Computed values

Within r2SCAN ΔSCF on HSE06 geometries, a Si atom (bonded to 4 Si at 2.32 to 2.39 Å; 2.5 Å from the defect's centre; 1.4 Å into the Si from the interface) at an O vacancy with added H (charge 0; spin moment 1 μB; 1.1 Å into the Si from the interface) in a stack of SiO2 on Si(001) (model 2) (remark: atoms' shifts narrowly missed their lab check; one small model of the interface; the mean of any spin-split line; the passivant doesn't stay bonded at the defect; the frozen core made Si's shifts 12% too large in test molecules) is found to have an E_B(Si 2p, with defect) − E_B(Si 2p, same atom without defect) of -0.85 eV.